First-principles data

Q: What does DFT (r2SCAN) give for an O atom (bonded to 3 In and 1 Zn; 3.06 Å from the defect) at an O vacancy holding one H (charge -1; as H on metal; the missing O was bonded to 1 In, 1 Ga and 1 Zn; nearest metals Zn at 1.8 Å, In at 2.4 Å, Ga at 2.8 Å, In at 2.9 Å and Zn at 3.0 Å) in underdense amorphous InGaZnO<sub>4</sub> of density 5.53 g/cm³ (remark: not checked against measurements; a learned potential made the glass; metals trap two of the electrons, and in HSE06 such forms are almost never as stable as charge +1; includes a lasting rearrangement of the glass; without the cell's charged background, about 0.2 eV higher per unit of positive charge; with the core hole its sign may differ)?
A: The ΔE<sub>B</sub>(O 1s, initial state) with respect to the pristine-film O average is -0.18 eV and the change in the atom's initial-state O 1s binding energy on introducing the defect is 0.08 eV.

Task: estimate the DFT (r2SCAN) result for an O atom (bonded to 4 In; 3.38 Å from the defect) at an O vacancy holding two H (charge +2; as one H on metal and a hydroxyl; the missing O was bonded to 4 In; nearest metals In at 2.0 Å, In at 2.3 Å, In at 2.4 Å, In at 3.0 Å and In at 3.7 Å) in amorphous In<sub>2</sub>O<sub>3</sub> (remark: not checked against measurements; a learned potential made the glass; without the cell's charged background, about 0.2 eV higher per unit of positive charge; with the core hole its sign may differ).
Answer: ΔE<sub>B</sub>(O 1s, initial state) with respect to the pristine-film O average 0.28 eV and change in the atom's initial-state O 1s binding energy on introducing the defect -0.01 eV